formula	space group	case	functional	remark	surface energy σ [J m-2]
AcZnPO	P4/nmm	(100) facet, 18.3 Å slab	SevenNet-l3i5 (machine-learned potential)	-	0.80
Y$_{2}$ScIn$_{2}$	P4/mbm	(100) facet, 15.6 Å slab	MACE-MPA-0 (machine-learned potential)	-	1.13
AgCuS (silver copper sulfide)	Pnma	(100) facet, 15.9 Å slab	r²SCAN+D3(BJ)-ATM	-	0.86
Ru$_{2}$Ni$_{2}$Cu$_{3}$	R3m	(11$\bar{2}$0) facet, 3.9 Å slab	HISS	doubtful: it includes the strain energy of another functional's geometry	1.31